Calculated properties

(101)-oriented α-cristobalite SiO2 with a single-silanol surface concentration of 4.9 × 10¹⁴ cm⁻², C atom (in a molecule with no bond to the surface; bonded to 2 H, C and S) of intact adsorbed BuSH, adsorption density 0.61 nm⁻²
functional: HSE06 ΔSCF on r²SCAN+rVV10 geometries
remark: its lab check passed, but had no case like this
C 1s binding energy (referenced to the vacuum level of the adsorbate-free surface, calibrated to one measured line): 291.02 eV